DFT results

Calculations on CaNiRuP2 (space group I-4m2) with r2SCAN yield a field gradient Vzz (P) of 4.85 ×10²¹ V/m² and a field gradient's asymmetry (P) of 0.43. Calculations on C$_{27}$H$_{34}$N$_{6}$RuSi$_{3}$ (space group R3) with r2SCAN+rVV10 yield a formation energy of -0.10 eV/atom. With r2SCAN+U, we obtain for Mn$_{3}$NiMgO$_{8}$ (space group R-3m) a site moments (Ni) of -1.70 μB and a site moments (Mn) of 2.69 μB. With r2SCAN, we obtain for V$_{2}$Sr$_{2}$BaO$_{8}$ (space group R-3m) an electron density of states mass of 5.4 m_e, an effective density of conduction states at 300 K of 3.2e+20 per cm³, a distance to the next conduction band of 0.21 eV, a hole mass of 4.0 m_e, a hole density of states mass of 8.5 m_e and an effective density of valence states at 300 K of 6.3e+20 per cm³. Calculations on ordered AgTe$_{0.5}$S$_{0.5}$ (space group C2) with r2SCAN yield a mean Bader basin volume (Ag) of 20.1 Å³, a mean Bader basin volume (Te) of 30.2 Å³ and a mean Bader basin volume (S) of 23.0 Å³. Calculations on ThInLiBr$_{6}$ (space group P-31c) with r2SCAN+rVV10 yield a distance to the next valence band of 0.49 eV. Calculations on PuCe$_{3}$K$_{3}$S$_{8}$ (space group R-3m) with r2SCAN+rVV10 yield a site moments (Ce) of 0.81 μB and a site moments (Pu) of 4.46 μB. Calculations on Ca2IrPd3As4 (space group P-4m2) with r2SCAN yield a states at the Fermi level per eV per atom of its element (Ca 3d) of 0.30, a states at the Fermi level per eV per atom of its element (Ir 5d) of 0.90, a states at the Fermi level per eV per atom of its element (Pd 4d) of 0.29, a states at the Fermi level per eV per atom of its element (As 4s) of 0.048 and a states at the Fermi level per eV per atom of its element (As 4p) of 0.42. Calculations on PuIBrF (space group R3m) with r2SCAN+rVV10 shifted to the HSE06 gap yield a calculated onset above band gap of 0.04 eV, an onset of direct absorption at 10 per μm of 2.88 eV, a direct absorption at 589 nm of 0.00 per μm and an efficiency of an ideal solar cell 0.5 μm thick by direct absorption of 7.4 %. With r2SCAN+rVV10, we obtain for ordered Sr$_{0.8}$Ca$_{0.2}$S (space group I4/mmm) an electron density of states mass of 0.95 m_e, an effective density of conduction states at 300 K of 2.3e+19 per cm³, a distance to the next conduction band of 0.09 eV, a hole mass of 0.96 m_e, a hole density of states mass of 2.0 m_e and an effective density of valence states at 300 K of 7.1e+19 per cm³. With r2SCAN+rVV10, we obtain for SrAgRbCl$_{4}$ (space group P2$_{1}$/m) an energy above hull of 73 meV/atom, a cohesive energy of 3.64 eV/atom and a density of 3.49 g/cm³. With HSE06, we obtain for NbPaK$_{2}$O$_{6}$ (space group P4mm) a calculated band gap of 4.35 eV. Calculations on SrTeS3 (space group P2_1/m) with r2SCAN+rVV10 yield an electron mass (along b) of 0.14 m_e, an electron mass (at 6° from [10−1]) of 0.37 m_e and an electron mass (at 10° from [101]) of 0.65 m_e. Calculations on NiZnLa$_{2}$O$_{6}$ (space group R-3) with r2SCAN+U yield a mean Bader basin volume (La) of 17.1 Å³, a mean Bader basin volume (Zn) of 7.7 Å³, a mean Bader basin volume (Ni) of 6.5 Å³ and a mean Bader basin volume (O) of 11.1 Å³. With r2SCAN shifted to the HSE06 gap, we obtain for Mg$_{2}$CuK$_{3}$F$_{9}$ (space group C2/m) an onset of direct absorption at 1 per μm of 5.37 eV, a calculated onset above band gap of 0.89 eV, an onset of direct absorption at 10 per μm of 7.56 eV, a direct absorption at 589 nm of 0.00 per μm and an efficiency of an ideal solar cell 0.5 μm thick by direct absorption of 0.0 %. With r2SCAN, we obtain for FeCr$_{4}$V$_{5}$ (space group P4/mmm) a site moments (Fe) of 2.22 μB. With r2SCAN+U, we obtain for PuMgRa$_{2}$O$_{6}$ (space group Fm-3m) a magnetic moment of 0.00 μB/atom. Calculations on BaInSi (space group Imma) with r2SCAN yield an electrons per atom (filled shells, Ba 5p) of 6.0, a band centre from the Fermi level (filled shells, Ba 5p) of -13.80 eV, an electrons per atom (filled shells, In 5s) of 1.3, a band centre from the Fermi level (filled shells, In 5s) of -5.65 eV, an electrons per atom (filled shells, In 5p) of 2.4 and a band centre from the Fermi level (filled shells, In 5p) of -2.41 eV. Calculations on CaSn2O5 (space group Cmcm) with HSE06 yield a calculated band gap of 3.24 eV. With r2SCAN shifted to the HSE06 gap, we obtain for SnN$_{2}$ (space group Pa-3) a direct absorption at 589 nm of 0.00 per μm and an efficiency of an ideal solar cell 0.5 μm thick by direct absorption of 8.7 %. Calculations on Al$_{3}$Fe$_{5}$B$_{2}$ (space group P4/mbm) with r2SCAN yield a field gradient Vzz (B) of -0.53 ×10²¹ V/m², a field gradient's asymmetry (B) of 0.56, a quadrupole coupling size (B) of 0.518 MHz and a highest NQR line (B) of 0.272 MHz. With r2SCAN+rVV10, we obtain for C$_{5}$H$_{11}$IN$_{2}$OS (space group P-1) an electron effective mass of 5.60 m_e. With r2SCAN, we obtain for SnZrMg (space group Pnma) a reflectance (450 nm) of 51 %, a reflectance (550 nm) of 47 %, a reflectance (633 nm) of 48 % and a reflectance (650 nm) of 48 %. With r2SCAN, we obtain for PtRh$_{3}$Nb$_{2}$ (space group Cmmm) a volume of 15.2 Å³/atom.